Within PBE+D3(BJ), HfSeTe [C2/m, No. 12] is found to have a d_min(Te–first shell) of 2.884 angstrom and a longest Te–neighbour distance in the first coordination sphere of 2.886 angstrom.

A 2D slab of TeMoO₆ (+4.5% biaxial strain in its plane) was studied in PBEsol (remark: doubtful), where its d_min(Te–first shell) equals 1.765 angstrom and its longest Te–neighbour distance in the first coordination sphere equals 2.112 angstrom.

Within PBE+D3(BJ), 1T'-TaTe₂ is found to have a d_min(Te–first shell) of 2.670 angstrom and a longest Te–neighbour distance in the first coordination sphere of 2.893 angstrom.

Zn₃STe₂ [Cm, No. 8] was studied in PBE, where its d_min(Te–first shell) equals 2.588 angstrom and its longest Te–neighbour distance in the first coordination sphere equals 2.711 angstrom.